Calculated properties

Crystal	Symmetry	System	Method	Volume [Å³/atom]
As3 Be1 Cd1 Sb1 Sn2	Cm, #8	biaxial ε∥ = -1.2%, (001) plane	SevenNet-0 (machine-learned potential)	27.2
C1 In1 Ti2 Zr1	P4/mmm, #123	-	WC	16.3
Al1 As3 Ga3 P1	Pmm2, #25	biaxial ε∥ = +1.5%, (001) plane	GFN1-xTB (tight binding)	23.4
Ni2 Ti1	Cmcm, #63	-	r2SCAN+rVV10	12.0
Ag4 Te4 Ti1	I-42m, #121	biaxial ε∥ = -1.5%, (110) plane	r2SCAN+rVV10	28.3
BaAu2SnTe4	I222	-	HSE06 hybrid DFT	35.7
Cu2 S3 Si1	Cmc21, #36	uniaxial strain ∥ [100]: +2%	HSE06 hybrid DFT	18.0
Ga3 Ni2 V1	P4/mmm, #123	-	SG4	12.5
I6 Sr2 Zn1	C2/m, #12	-	rVV10	37.3
RbTlPdF3Br	Pm	+1% biaxial strain in the (001) plane	vdW-DF	25.2
Cd3 Sn1 Te4	I-42m, #121	-	GGA-PBEsol	36.8
H3 Nb2 S6 Ta1	Cm, #8	-	rVV10	15.5
Al1 Ni2 Y1	P4/mmm, #123	-	GGA-PBEsol	14.9
C1 In1 Mn3	Pm-3m, #221	-	GGA-PBEsol	11.5
Bi1 S2 Sc1	P1, #1	-	HSE06 hybrid DFT	25.5
Al3 Ga2 In1 S3 Se3	P31m, #157	-	rVV10	24.7
Bi1 Hg1 Sb1	P3m1, #156	-	HSE06 hybrid DFT	32.1
In1 S3 Sn1	P-31m, #162	-	BEEF-vdW	27.2
Al1 Mo1 Ti3 W1	I4/mmm, #139	-	r2SCAN+SOC	16.0
Au2 Nb5 Ta3	Amm2, #38	at p = 4 GPa	HSE06 hybrid DFT	17.4
Ga1 Ru3	Fm-3m, #225	-	r2SCAN meta-GGA	14.0
C2 Ge1 Si1	P-4m2, #115	biaxial ε∥ = +2.4%, (001) plane	r2SCAN meta-GGA	11.5
Ni2 Re1 Ti3	P4/mmm, #123	uniaxial strain ∥ [100]: -1.5%	GGA-PBEsol	13.6
Mn1 Ti4	I4/m, #87	-	HSE03	15.6
Li1 Lu1 S2	P-3m1, #164	-	SevenNet-0 (machine-learned potential)	20.0
TaOs3	Pm-3m	-	HSE06 hybrid DFT	14.7
Fe7Al2	P-3m1	+3.6% biaxial strain in the (0001) plane	GGA-PBEsol	12.0
Ir5Tl	Cmmm	-	HISS	15.0
Ge2 La1 Sc1	Amm2, #38	-	r2SCAN meta-GGA	23.5
kesterite Cu2ZnGeS4	I-4	-	MS0	18.5
Ac1 Cs1 Se1 Te1	R3m, #160	uniaxial strain ∥ [0001]: -0.8%	HSE06 hybrid DFT	42.3
Ga1 In1 P1 Sb1	R3m, #160	uniaxial strain ∥ [0001]: +1.2%	HSE06 hybrid DFT	27.6